| Crystal | Symmetry | Functional | Field gradient Vzz (Hf) [×10²¹ V/m²] | Field gradient's asymmetry (Hf) | Quadrupole coupling size (Hf) [MHz] | Highest NQR line (Hf) [MHz] | Field gradient Vzz (Ti) [×10²¹ V/m²] | Field gradient's asymmetry (Ti) |
|---|---|---|---|---|---|---|---|---|
| TiHfC | C2/m | r²SCAN | 4.46 | 1 | 363 | 69.5 | 1.96 | 0.66 |